Simulation summary

When a parallel bilayer of H-WTe2 on SnS2 in AbC BcB stacking (site order bottom to top, uppercase = anion, coherently strained layers) is calculated with HSE06 on r2SCAN+rVV10 geometries (remark: not checked against measurements), the valence-band maximum (VBM) at K vs. vacuum above the slab is -5.064 eV, the fraction of the VBM state localized on layer 1 from the bottom is 0.00 %, the fraction of the VBM state localized on layer 2 from the bottom is 100 %, the conduction band minimum at M relative to the top vacuum level is -4.768 eV, the proportion of the conduction-band-edge state localised in layer 1 from the bottom is 96 % and the proportion of the conduction-band-edge state localised in layer 2 from the bottom is 4 %. When a bilayer of HfSSe (S-Hf-Se from the bottom) on GaSe in AbbA BaC stacking (sites lettered from the bottom, anions in capitals, strained to a common lattice) is calculated with r2SCAN+rVV10 (remark: not checked against measurements), the VBM energy at 0.17 of the way from Γ to K, with the vacuum level above the slab set to zero is -6.098 eV, the fraction of the VBM state localized on layer 1 from the bottom is 88 %, the fraction of the VBM state localized on layer 2 from the bottom is 12 %, the conduction band minimum at M relative to the top vacuum level is -5.006 eV, the proportion of the conduction-band-edge state localised in layer 1 from the bottom is 1 % and the proportion of the conduction-band-edge state localised in layer 2 from the bottom is 99 %. When 1L Ga2Se2Te (α-In2Se3 prototype, bottom→top Se-Ga-Se-Ga-Te) (polar start, lower cation fourfold and upper cation sixfold coordinated, relaxed) is calculated with PBEsol with spin-orbit coupling (remark: not checked against measurements; rough, as the gap is nearly or fully closed), the VBM energy at 0.07 of the way from Γ to K, with the vacuum level above the slab set to zero is -4.805 eV and the E_CBM − E_vac(top) at 0.96 of the way from Γ to M is -4.787 eV. We ran HSE06 on r2SCAN+rVV10 geometries on a 5-layer stack of H-MoTe2 in AbA BcB CaC AbA CaC stacking (stacking notation starts at the bottom, capitals mark anions) (remark: not checked against measurements) and found that its VB edge position at Γ relative to E_vac on the upper side is -5.126 eV, its fraction of the VBM state localized on layer 1 from the bottom is 0.00 %, its fraction of the VBM state localized on layer 2 from the bottom is 7 %, its fraction of the VBM state localized on layer 3 from the bottom is 33 %, its fraction of the VBM state localized on layer 4 from the bottom is 47 % and its fraction of the VBM state localized on layer 5 from the bottom is 12 %.